Crystal  System  Method  Remark  net Ru atom uptake per ALD cycle at 200 °C [atoms/nm²]
thermal-mode ALD Ru on Ru(10-15) (precursor: Ru(1,3-CHD)(CO)3, co-reactant: H2)  doses: 10 Pa for 2 s then 100 Pa for 10 s, with 5 s purges, chd: 1,3-cyclohexadiene  a mean-field microkinetic model on RPBE//rev-vdW-DF2 (worse than guessing on published processes)  this model missed its lab check; every site acts as a step edge in the model; the precursor already loosens a ligand as it lands; the model has no sink for the precursor's carbon, so any that stays limits growth; unlimited, CVD-like growth from an endless supply of gas, with solid C favoured  2.3